Simulation summary

Within PET-OMAD-S+D3(BJ) (machine-learned potential), a neutral Ga-on-Zn antisite in ZnGa2S2Te2 in P1 (35-atom cell, from the pure elements) is found to have a formation energy of 0.56 eV.
Within MACE-MPA-0 (machine-learned potential), neutral interstitial Sb (Sb_{i}) in Al3Ga3As4Sb2 in P3m1, trigonal (48-atom host supercell, chemical potentials taken from the elemental phases) is found to have a formation energy of 3.18 eV.
Within HSE06, neutral antisite Cu on the Si sublattice (Cu_{Si}) in CuAg2SiS4 in I-4, tetragonal (32-atom host supercell, chemical potentials taken from the elemental phases) (remark: doubtful: it includes the strain energy of another functional's geometry) is found to have a formation energy of 3.65 eV.
A neutral Hf vacancy in HfRh2Ga in P4/mmm (32-atom cell, from the pure elements) was studied in PET-OMat-S (machine-learned potential), where its formation energy equals 1.86 eV.
A neutral Zn vacancy (V_{Zn}) (site 2 of 4) in Zn2MgS2Se in P3m1, trigonal (48-atom host supercell, chemical potentials taken from the elemental phases) was studied in r2SCAN+D3(BJ), where its formation energy equals 4.51 eV.
A neutral P vacancy (V_{P}) (next to 3 Cu) in CuCoSr2P2 in P-6m2, hexagonal (24-atom host supercell, chemical potentials taken from the elemental phases) was studied in r2SCAN+rVV10, where its formation energy equals 3.63 eV.
A neutral Y vacancy (V_{Y}) (next to 2 As, 1 Bi and 3 Sb) in Y6As2Sb3Bi in P-1, triclinic (36-atom host supercell, chemical potentials taken from the elemental phases) was studied in r2SCAN, where its formation energy equals 5.38 eV.
Neutral antisite Au on the Pd sublattice (Au_{Pd}) in Zn3AuPd2 in P4/mmm, tetragonal (24-atom host supercell, chemical potentials taken from the elemental phases) was studied in PET-OMAD-S (machine-learned potential), where its formation energy equals 0.72 eV.
Within MACE-MPA-0 (machine-learned potential), a neutral Ni-on-Al antisite (next to 4 Al, 4 Nb and 4 Ni) in NbMoNi2Al4 in P-4m2 (32-atom cell, from the pure elements) is found to have a formation energy of 0.40 eV.
Within PET-OMat-S (machine-learned potential), neutral antisite Zn on the Se sublattice (Zn_{Se}) (site 1 of 2) in ZnCd5S4Se2 in P3m1, trigonal (36-atom host supercell, chemical potentials taken from the elemental phases) is found to have a formation energy of 3.17 eV.
Neutral interstitial Se (Se_{i}) in Ni2Se3 in R-3c, rhombohedral (30-atom host supercell, Ni-rich regime) was studied in r2SCAN, where its formation energy equals 3.16 eV.
Within HSE06, neutral antisite Al on the C sublattice (Al_{C}) in Al2C in P6_3/mmc, hexagonal (54-atom host supercell, C-rich regime) (remark: doubtful: it includes the strain energy of another functional's geometry) is found to have a formation energy of 6.65 eV.
Within SG4, a neutral N vacancy (V_{N}) (site 2 of 3) in Hf3CN2 in P4/mmm, tetragonal (48-atom host supercell, chemical potentials taken from the elemental phases) (remark: doubtful: it includes the strain energy of another functional's geometry) is found to have a formation energy of 3.43 eV.
Neutral antisite Sb on the As sublattice (Sb_{As}) (site 3 of 3) in In8As7Sb in P-4m2, tetragonal (32-atom host supercell, chemical potentials taken from the elemental phases) was studied in HSE06 (remark: doubtful: it includes the strain energy of another functional's geometry), where its formation energy equals 0.36 eV.
Within r2SCAN, a neutral Cr vacancy in La2Cr2CSi2 in I4/mmm (35-atom cell, from the pure elements) is found to have a formation energy of 2.01 eV.
Within PBEsol, a neutral Cd vacancy (V_{Cd}) (site 2 of 6) in ZnCd3S4 in Pm, monoclinic (32-atom host supercell, chemical potentials taken from the elemental phases) (remark: doubtful) is found to have a formation energy of 3.89 eV.
A neutral As vacancy (V_{As}) in PbRbAs in P6_3mc, hexagonal (24-atom host supercell, chemical potentials taken from the elemental phases) was studied in SevenNet-l3i5+D3(BJ) (machine-learned potential) (remark: doubtful: the cell, or its vacuum, may be too small for this result), where its formation energy equals 1.59 eV.
A neutral Cd vacancy (V_{Cd}) in GaInCdO4 in Cm, monoclinic (28-atom host supercell, chemical potentials taken from the elemental phases) was studied in BEEF-vdW (remark: doubtful: it includes the strain energy of another functional's geometry), where its formation energy equals 4.19 eV.
Within LDA, neutral antisite Sn on the Pb sublattice (Sn_{Pb}) (site 3 of 3) in SnPb6S7 in Immm, orthorhombic (28-atom host supercell, chemical potentials taken from the elemental phases) is found to have a formation energy of 0.29 eV.
A neutral Mg vacancy (V_{Mg}) (next to 12 Mg) in SnGaMg14 in P-6m2, hexagonal (32-atom host supercell, chemical potentials taken from the elemental phases) was studied in MS-PBEl (remark: doubtful: it includes the strain energy of another functional's geometry), where its formation energy equals 0.86 eV.
Within MS1, a neutral Sb vacancy (V_{Sb}) (site 2 of 3) in GaBPSb in Cm, monoclinic (24-atom host supercell, chemical potentials taken from the elemental phases) (remark: doubtful: it includes the strain energy of another functional's geometry) is found to have a formation energy of 1.68 eV.
Within PET-MAD-S 1.6 (machine-learned potential), a neutral C vacancy (Vac_{C}) (next to 3 Ta and 3 W) in VW2Ta5C8 in Cm, monoclinic (48-atom host supercell, chemical potentials taken from the elemental phases) is found to have a formation energy of -0.29 eV.
Within HSE06, a neutral Pd vacancy (V_{Pd}) (site 3 of 5) in AuPd14Sc in P4/mmm, tetragonal (32-atom host supercell, chemical potentials taken from the elemental phases) (remark: doubtful: it includes the strain energy of another functional's geometry) is found to have a formation energy of 1.54 eV.
Within PBEsol, a neutral Sn vacancy (V_{Sn}) (5-fold site) in BiSn3Mg4Ba2 in P-4m2, tetragonal (30-atom host supercell, chemical potentials taken from the elemental phases) is found to have a formation energy of 2.35 eV.
Within r2SCAN, neutral antisite Al on the Co sublattice (Al_{Co}) (next to 4 Al, 4 Co, 2 Ni and 2 Rh) in Al3Ni2Co6Rh in Fmmm, orthorhombic (36-atom host supercell, chemical potentials taken from the elemental phases) (remark: doubtful: the cells may differ in a second way, such as a distortion that only some of them made, so their differences needn't come from the stated change) is found to have a formation energy of -1.17 eV.
Neutral antisite Al on the Pd sublattice (Al_{Pd}) (8-fold site) in Al2Pd4Mg3 in P-3m1, trigonal (36-atom host supercell, chemical potentials taken from the elemental phases) was studied in PET-OMat-S (machine-learned potential), where its formation energy equals 1.52 eV.
Within r2SCAN+D4, neutral antisite Ga on the Li sublattice (Ga_{Li}) in GaZn2LiSe4 in I-42m, tetragonal (40-atom host supercell, chemical potentials taken from the elemental phases) (remark: doubtful: it includes the strain energy of another functional's geometry) is found to have a formation energy of 3.52 eV.
A neutral F vacancy (V_{F}) in cubic perovskite CuKF3 (40-atom host supercell, chemical potentials taken from the elemental phases) was studied in r2SCAN+D4, where its formation energy equals 3.28 eV.
Within HSE06+D3(BJ), neutral antisite Te on the S sublattice (Te_{S}) (site 6 of 7) in Mo2Ti2S7Te in P3m1, trigonal (36-atom host supercell, chemical potentials taken from the elemental phases) (remark: doubtful: it includes the strain energy of another functional's geometry) is found to have a formation energy of 0.90 eV.
A neutral P vacancy (V_{P}) in Ni4Ta5P4 in P-1, triclinic (26-atom host supercell, chemical potentials taken from the elemental phases) was studied in r2SCAN, where its formation energy equals 3.88 eV.
A neutral Ni vacancy (V_{Ni}) (site 2 of 8) in Ni31Si12 in P321, trigonal (43-atom host supercell, Si-rich regime) was studied in HSE06 (remark: doubtful: it includes the strain energy of another functional's geometry), where its formation energy equals 0.58 eV.
Within r2SCAN, a neutral In vacancy in Sc3InO in Pm-3m (35-atom cell, from the pure elements) is found to have a formation energy of 3.70 eV.